First-principles data

When rhombohedral Ge8Si7C [R3m] is calculated with optB88-vdW (remark: doubtful: it includes the strain energy of another functional's geometry), the formation energy is 0.2 eV/atom. We ran DFT (LDA) on rhombohedral InBSb2 [R3m] (remark: doubtful: it includes the strain energy of another functional's geometry) and found that its formation energy is 0.4 eV/atom. When cubic IrScMgGe [F-43m] is calculated with DFT-PBEsol, the formation energy is -0.5 eV/atom. When orthorhombic SnPd2La2 [Immm] is calculated with BEEF-vdW, the formation energy is -0.9 eV/atom.